## Cd₃CaO₄(201) surface in #65
r²SCAN results
ionization energy: 4.6 eV

## TeBr(001) surface in #12
r²SCAN+rVV10 results
ionization energy: 6.5 eV

## BiLi₃O₄(100) surface in #13
r²SCAN results
ionization energy: 4.9 eV

## Ba5V5O14 in P-3m1, (11-20) surface
r²SCAN results
ionization energy: 3.1 eV

## rock salt lead polonide(100) surface
r²SCAN+rVV10 results
ionization energy: 4.6 eV

## RbSbO₂(010) surface in #15
r²SCAN results
ionization energy: 3.7 eV

## švenekite (monocalcium arsenate), (010) slab
r²SCAN results
ionization energy: 7.7 eV

## wurtzite mercury(II) selenide(101̄0) surface
r²SCAN+rVV10 results
ionization energy: 5.5 eV
measured: HgSe (F-43m): ionisation energy = 5.8 eV (photoelectric threshold)

## GaZn₂AgSe₄(102) surface in #121
r²SCAN results
ionization energy: 5.8 eV

## ZnMgSe₂(112) surface in #115
r²SCAN+rVV10 results
ionization energy: 6.2 eV

## ScSr₂F₇(102) surface in #14
r²SCAN results
ionization energy: 8.5 eV

## PbLiF₅(110) surface in #15
r²SCAN results
ionization energy: 9.4 eV

## Rb₂TeSe₄(110) surface in #12
r²SCAN+rVV10 results
ionization energy: 3.8 eV

## AlSiCN(112̄0) surface in #156
r²SCAN+rVV10 results
ionization energy: 5.4 eV

## Li2O in Fm-3m, (111) surface
r²SCAN+rVV10 results
ionization energy: 4.1 eV

## BaN2 in C2/c, (10-1) surface
r²SCAN results
ionization energy: 1.6 eV

## cristobalite-type BPO4 in I-4, (100) surface
r²SCAN results
ionization energy: 9.2 eV

## Mg3Se2S in P-3m1, (01-12) surface
r²SCAN results
ionization energy: 5.4 eV

## HgMgTe₂(110) surface in #122
r²SCAN results
ionization energy: 5.6 eV

## stannic sulfide(210) surface in #227
r²SCAN results
ionization energy: 6.0 eV
measured: SnS2 (P-3m1): ionisation energy = 6.54 eV

## SrY2Te4 in P2/m, (111) surface
r²SCAN+rVV10 results
ionization energy: 5.2 eV

## pyrite-type SiN₂(100) surface
r²SCAN results
ionization energy: 6.1 eV

## CaSi2O5 in P-1, (211) surface
r²SCAN results
ionization energy: 6.8 eV

## Al₂Ba₃P₄(101) surface in #62
r²SCAN results
ionization energy: 2.6 eV